Calculated properties

Within r²SCAN, Ni3RhPt3 in R-3 is found to have a nearest neighbours (Ni–Pt) of 2.57 Å and a nearest neighbours (Ni–Rh) of 2.58 Å.
MnSn2I6 in P-31m was studied in r2SCAN+U+rVV10, where its nearest neighbours (Mn–I) equals 2.95 Å and its nearest neighbours (Sn–I) equals 3.17 Å.
Within r2SCAN+U, LaNiO3 in Pm-3m is found to have a nearest neighbours (Ni–O) of 1.92 Å and a nearest neighbours (La–O) of 2.71 Å.
Ba2Ag3InSn4 in P-4m2 was studied in r²SCAN, where its nearest neighbours (Ag–Sn) equals 2.76 Å, its nearest neighbours (In–Sn) equals 2.92 Å and its nearest neighbours (Ba–Sn) equals 3.64 Å.
Within r²SCAN, Ba2Au6ZnSi in Fm-3m is found to have a nearest neighbours (Au–Si) of 2.44 Å, a nearest neighbours (Au–Zn) of 2.52 Å and a nearest neighbours (Ba–Au) of 3.51 Å.
Within r2SCAN+U, CsTl2V3F12 in R-3m is found to have a nearest neighbours (V–F) of 1.89 Å, a nearest neighbours (Tl–F) of 2.56 Å and a nearest neighbours (Cs–F) of 2.91 Å.
Within r²SCAN, Ag2SnV3S6 in P-62m is found to have a nearest neighbours (V–S) of 2.33 Å, a nearest neighbours (Ag–S) of 2.57 Å and a nearest neighbours (Sn–S) of 2.66 Å.
Within r2SCAN+rVV10, C3H7N2NaO5 in P212121 is found to have a nearest neighbours (N–H) of 1.03 Å, a nearest neighbours (C–H) of 1.09 Å, a nearest neighbours (O–N) of 1.25 Å, a nearest neighbours (C–O) of 1.26 Å and a nearest neighbours (Na–O) of 2.35 Å.